Calculated properties

RPBE on r2SCAN geometries run on TaN in P-62m, Fe on N's site (remark: not checked against measurements; may not be converged with the cell's size) finished: dissolution energy of Fe with bulk Fe and N2 as reference states = 5.68 eV
DFT-r2SCAN run on TiAlN2 in I4_1/amd, Br at a vacancy trap on the Al sublattice, 6 N + 3 Ti + 1 Al around Br, one Ti displaced from its own site to a site of Al, vacancy formation included, Br reference HBr with H2 evolved, removed Al reference pure Al (remark: not checked against measurements) finished: dissolution energy neglecting zero-point vibrations = 9.37 eV, dissolution energy including zero-point vibrational energy = 9.39 eV